According to GGA-PBEsol, Sc2AlNbO7 [C2/m, #12] (C2/m ordering, 100% unlike pairs) has an electron effective mass m* of 1.91 m0.